Within r2SCAN, the O 1s core level of NiAs-type BaO [P63/mmc] (reference: IrO2, in space group 136) is found to have a binding energy relative to the valence band maximum of 527.10 eV, a core-level shift of -2.90 eV, an initial-state core-level shift of -3.98 eV and a final-state screening contribution to the chemical shift of 1.08 eV.

The O 1s core level of A-gadolinium oxide (reference: IrO2, in space group 136) was studied in r2SCAN, where its binding energy relative to the valence band maximum equals 527.54 eV, its core-level shift equals -2.46 eV, its initial-state core-level shift equals -3.80 eV and its final-state screening contribution to the chemical shift equals 1.34 eV.

The O 1s core level of t-zirconia was studied in HSE06, where its binding energy relative to the valence band maximum equals 526.21 eV.

Within r2SCAN, the Cd 3d core level of Cd2TeSe [P-4m2] (reference: cadmium, in space group 194) is found to have a binding energy relative to the valence band maximum of 404.51 eV, a core-level shift of -0.69 eV, an initial-state core-level shift of -1.59 eV and a final-state screening contribution to the chemical shift of 0.89 eV.

The O 1s core level of monocalcium aluminate-II was studied in HSE06, where its binding energy relative to the valence band maximum equals 526.77 eV.

Within HSE06, the O 1s core level of Sr2PtIrO6 [C2/m] is found to have a binding energy relative to the valence band maximum of 527.44 eV.

Within r2SCAN, the Ga 2p core level of Ga8As7P [F-43m] (reference: gallium, in space group 64) is found to have a binding energy relative to the valence band maximum of 1116.67 eV, a core-level shift of 0.27 eV, an initial-state core-level shift of -0.33 eV and a final-state screening contribution to the chemical shift of 0.59 eV.

The Nb 3d core level of layered lithium niobite (reference: niobium, in space group 229) was studied in r2SCAN, where its binding energy relative to the valence band maximum equals 204.61 eV, its core-level shift equals 2.31 eV, its initial-state core-level shift equals 1.54 eV and its final-state screening contribution to the chemical shift equals 0.77 eV.

The Mg 2p core level of Ba2MgSi2O7 [P-421m] (reference: magnesium, in space group 194) was studied in r2SCAN, where its binding energy relative to the valence band maximum equals 47.77 eV, its core-level shift equals -1.73 eV, its initial-state core-level shift equals -4.35 eV and its final-state screening contribution to the chemical shift equals 2.62 eV.

Within HSE06, the N 1s core level of cubic chromium nitride is found to have a binding energy relative to the valence band maximum of 395.29 eV.

Within r2SCAN, the O 1s core level of NbTmSr2O6 [Imm2] (reference: IrO2, in space group 136) is found to have a binding energy relative to the valence band maximum of 527.77 eV, a core-level shift of -2.23 eV, an initial-state core-level shift of -3.68 eV and a final-state screening contribution to the chemical shift of 1.44 eV.

The O 1s core level of aeschynite-type calcium metatantalate (reference: IrO2, in space group 136) was studied in r2SCAN, where its binding energy relative to the valence band maximum equals 527.70 eV, its core-level shift equals -2.30 eV, its initial-state core-level shift equals -3.82 eV and its final-state screening contribution to the chemical shift equals 1.51 eV.

Within HSE06, the In 3d5/2 core level of chalcopyrite GaInAs2 is found to have a binding energy relative to the valence band maximum of 441.30 eV.

Within r2SCAN, the Te 3d core level of hexagonal GST [P-3m1] (reference: NiTe2, in space group 164) is found to have a binding energy relative to the valence band maximum of 572.62 eV, a core-level shift of 0.00 eV, an initial-state core-level shift of -0.28 eV and a final-state screening contribution to the chemical shift of 0.28 eV.

Within HSE06, the O 1s core level of Ga4Sr3O9 [P-1] is found to have a binding energy relative to the valence band maximum of 526.70 eV.

Within HSE06, the Lu 4d5/2 core level of LaLuO3 [Pnma] is found to have a binding energy relative to the valence band maximum of 187.25 eV.

The Cu 2p3/2 core level of copper molybdate-III was studied in HSE06, where its binding energy relative to the valence band maximum equals 928.85 eV.

The Si 2p3/2 core level of 15R-silicon carbide was studied in HSE06, where its binding energy relative to the valence band maximum equals 98.83 eV.

Within HSE06, the O 1s core level of Ca3WO6 [P21/c] is found to have a binding energy relative to the valence band maximum of 526.23 eV.

The Bi 4f core level of CoBiBa2O6 [I4/mmm] (reference: bismuth, in space group 166) was studied in r2SCAN, where its binding energy relative to the valence band maximum equals 157.10 eV, its core-level shift equals 0.10 eV, its initial-state core-level shift equals -0.52 eV and its final-state screening contribution to the chemical shift equals 0.62 eV.

Within HSE06, the Sc 2p3/2 core level of Sc3YO6 [Ia-3] is found to have a binding energy relative to the valence band maximum of 397.87 eV.

Within HSE06, the O 1s core level of Bi2MgO6 [P42/mnm] is found to have a binding energy relative to the valence band maximum of 526.34 eV.

The Mg 2p3/2 core level of ZnMgO2 [Pmc21] was studied in HSE06, where its binding energy relative to the valence band maximum equals 46.73 eV.

Within HSE06, the Sb 3d5/2 core level of Ge3Sb2O9 [P63/m] is found to have a binding energy relative to the valence band maximum of 525.69 eV.

Within HSE06, the N 1s core level of zirconium(IV) nitride [Pnma] is found to have a binding energy relative to the valence band maximum of 394.24 eV.

The P 2p3/2 core level of InCdPS [R3m] was studied in HSE06, where its binding energy relative to the valence band maximum equals 127.50 eV.

Within HSE06, the Se 3d5/2 core level of PtSeS [P3m1] is found to have a binding energy relative to the valence band maximum of 53.87 eV.

The Si 2p3/2 core level of Cu2SiS3 [Cmc21] was studied in HSE06, where its binding energy relative to the valence band maximum equals 100.96 eV.

Within r2SCAN, the O 1s core level of Ba4Sn3O10 [I4/mmm] (reference: IrO2, in space group 136) is found to have a binding energy relative to the valence band maximum of 527.77 eV, a core-level shift of -2.23 eV, an initial-state core-level shift of -3.71 eV and a final-state screening contribution to the chemical shift of 1.48 eV.

Within HSE06, the Ga 2p3/2 core level of AlGaSb2 [P-4m2] is found to have a binding energy relative to the valence band maximum of 1113.80 eV.

The Ba 3d core level of TiZr3Ba4O12 [P4/mmm] (reference: barium, in space group 229) was studied in r2SCAN, where its binding energy relative to the valence band maximum equals 777.91 eV, its core-level shift equals -2.59 eV, its initial-state core-level shift equals -4.38 eV and its final-state screening contribution to the chemical shift equals 1.79 eV.

Within r2SCAN, the Zr 3d core level of orthorhombic zirconium molybdate (reference: zirconium, in space group 194) is found to have a binding energy relative to the valence band maximum of 179.61 eV, a core-level shift of 0.81 eV, an initial-state core-level shift of -1.47 eV and a final-state screening contribution to the chemical shift of 2.28 eV.